1. Ba2Zn4Ga3Si [P-4m2]: r²SCAN σ_abs/V for a small spherical nanoparticle in water at λ = 400–700 nm 15 μm²/μm³, σ_abs/V for a small spherical nanoparticle in water at λ = 700–1350 nm 6.9 μm²/μm³
2. TiNbZn₂ [P4/mmm]: r²SCAN σ_abs/V for a small spherical nanoparticle in water at λ = 400–700 nm 13 μm²/μm³, σ_abs/V for a small spherical nanoparticle in water at λ = 700–1350 nm 6.3 μm²/μm³
3. LaRh3Bi2 [P21/m]: r²SCAN σ_abs/V for a small spherical nanoparticle in water at λ = 400–700 nm 16 μm²/μm³, σ_abs/V for a small spherical nanoparticle in water at λ = 700–1350 nm 6.4 μm²/μm³
4. Hf₃CoNi₂Al₃ [P6̄2m]: r²SCAN σ_abs/V for a small spherical nanoparticle in water at λ = 400–700 nm 12 μm²/μm³, σ_abs/V for a small spherical nanoparticle in water at λ = 700–1350 nm 3.9 μm²/μm³
5. Y₄AsS₂ [C2/m]: r²SCAN σ_abs/V for a small spherical nanoparticle in water at λ = 400–700 nm 21 μm²/μm³, σ_abs/V for a small spherical nanoparticle in water at λ = 700–1350 nm 9.3 μm²/μm³
6. Ti2PtP2 [P63/mmc]: r²SCAN σ_abs/V for a small spherical nanoparticle in water at λ = 400–700 nm 17 μm²/μm³, σ_abs/V for a small spherical nanoparticle in water at λ = 700–1350 nm 4.7 μm²/μm³
7. Mg₃Cu₂Zn₉ [Immm]: r²SCAN σ_abs/V for a small spherical nanoparticle in water at λ = 400–700 nm 9.5 μm²/μm³, σ_abs/V for a small spherical nanoparticle in water at λ = 700–1350 nm 1.7 μm²/μm³
8. TaFe₄Pd [F4̄3m]: r²SCAN σ_abs/V for a small spherical nanoparticle in water at λ = 400–700 nm 14 μm²/μm³, σ_abs/V for a small spherical nanoparticle in water at λ = 700–1350 nm 3.7 μm²/μm³
9. CaNbGe [P4/nmm]: r²SCAN σ_abs/V for a small spherical nanoparticle in water at λ = 400–700 nm 10 μm²/μm³, σ_abs/V for a small spherical nanoparticle in water at λ = 700–1350 nm 5.2 μm²/μm³
10. Rh₅CuAl₆ [Immm]: r²SCAN σ_abs/V for a small spherical nanoparticle in water at λ = 400–700 nm 25 μm²/μm³, σ_abs/V for a small spherical nanoparticle in water at λ = 700–1350 nm 5.1 μm²/μm³
11. BaMg₄Sn₃ [P4/mmm]: r²SCAN σ_abs/V for a small spherical nanoparticle in water at λ = 400–700 nm 8.1 μm²/μm³, σ_abs/V for a small spherical nanoparticle in water at λ = 700–1350 nm 1.7 μm²/μm³
12. Mg2PtSn2 [C2/m]: r²SCAN σ_abs/V for a small spherical nanoparticle in water at λ = 400–700 nm 14 μm²/μm³, σ_abs/V for a small spherical nanoparticle in water at λ = 700–1350 nm 6.7 μm²/μm³
13. Mg₆RhCu₅ [Cmmm]: r²SCAN σ_abs/V for a small spherical nanoparticle in water at λ = 400–700 nm 18 μm²/μm³, σ_abs/V for a small spherical nanoparticle in water at λ = 700–1350 nm 2.8 μm²/μm³
14. Ba₂Pd₅Sb [I4mm]: r²SCAN σ_abs/V for a small spherical nanoparticle in water at λ = 400–700 nm 19 μm²/μm³, σ_abs/V for a small spherical nanoparticle in water at λ = 700–1350 nm 5.2 μm²/μm³
15. Ti4ZnSbN2 [P-6m2]: r²SCAN σ_abs/V for a small spherical nanoparticle in water at λ = 400–700 nm 17 μm²/μm³, σ_abs/V for a small spherical nanoparticle in water at λ = 700–1350 nm 4.9 μm²/μm³
16. Y3ScPd2 [Immm]: r²SCAN σ_abs/V for a small spherical nanoparticle in water at λ = 400–700 nm 24 μm²/μm³, σ_abs/V for a small spherical nanoparticle in water at λ = 700–1350 nm 6.4 μm²/μm³